Calculated properties

DFT-PBEsol predicts that TaNiO4 in I41md has a max. atomic spin moment ms of 0.792 μB.
HSE12s gives LaYNi2Ge4 in C2 a N(E) within ~0.4 eV of EF of 0.330 states/eV per atom.
PET-OMat-S+D3(BJ) (machine-learned potential) predicts that AgCuSc2Ba2Se6 in Pm has a G_VRH of 23.68 GPa, a modulus of elasticity (Hill average) of 61.04 GPa, a max. Γ phonon freq. (computed cell) of 257.7 1/cm, a formation energy referenced to the P21/m phases of BaScCuSe3 and BaScAgSe3 of 8.014 meV/atom, a Poisson's ratio (Hill) of 0.289 and a vL (polycrystal) of 3.760 km/s.
HSE12s predicts that Si substituting for Bi in Sc6MnBi2 in P-62m (25% Si) has a N(E) within ~0.4 eV of EF of 0.337 states/eV per atom, a spin polarization P close to the Fermi level of 26.78 %, a total magnetization of the cell of 2.369 μB and a max. atomic spin moment ms of 4.318 μB.
optB88-vdW predicts that Mn4WNb5 in P4/mmm has a N(E) within ~0.2 eV of EF of 0.605 states/eV per atom.
PBEsol+DMFT gives W2Fe3Si in P63/mmc a largest paramagnetic-state d-shell local moment at long times of 0.755 μB, a largest instantaneous d-shell moment m_inst of 1.875 μB and a quasiparticle mass enhancement 1/Z of 1.910.
TASK gives the P(O) defect (site 2 of 3) in thortveitite-type scandium digermanate (on 1 of 21 sublattice sites) (remark: doubtful) a theoretical largest energy gap near the Fermi level of 2.260 eV.
DFT-r2SCAN gives the Si(Al) defect (9-fold site) in Al3Ru in P42/mnm (on 1 of 24 sublattice sites) (remark: doubtful: the moment doesn't fit the electron count, so bands are partly filled on this k-mesh) a total magnetization of the cell of 0.630 μB and a max. atomic spin moment ms of 0.082 μB.
r2SCAN+rVV10 predicts that the Cd(Al) defect in C11b AlCr2 (on 1 of 9 sublattice sites) has a N(E) within ~0.4 eV of EF of 0.717 states/eV per atom.
r2SCAN+D3(BJ)-ATM gives an atomically thin sheet of ordered PtS0.75Se1.25 a theoretical largest energy gap near the Fermi level of 1.627 eV and a theoretical energy separation between the highest filled and lowest empty states of 1.627 eV.
DFT-HSE06 gives stannite copper cadmium tin sulphide (remark: doubtful) a theoretical largest energy gap near the Fermi level of 1.069 eV. As measured, Cu2CdSnS4 (I-42m) has an optical gap of 1.37 eV.
DFT-PBEsol predicts that a neutral Al-on-V antisite in Ti5VAlC3 in R3m (40-atom cell) has a N(E) within ~0.4 eV of EF of 0.523 states/eV per atom and a spin polarization P close to the Fermi level of -0.30 %.
DFT-r2SCAN predicts that the C(i)^{×} defect in tantalum(IV) carbide in P63/mmc (simulation box of 36 atoms) has a max. displacement of host atoms of 0.206 Å.
r2SCAN+D3(BJ) gives an atomically thin sheet of Sb6Se4Te5 in C2/m (1L) a CBM depth below vacuum of 4.5 eV.
vdW-DF3-opt1 gives a neutral Cu vacancy in Cu2SiSe4 in I-42m (35-atom cell) a N(E) within ~0.4 eV of EF of 0.731 states/eV per atom.
N12 predicts that the In(Ga) defect in GaHf2C in P63/mmc (on 1 of 8 sublattice sites) (remark: doubtful: it includes the strain energy of another functional's geometry) has an energy of substitution of 0.4 eV.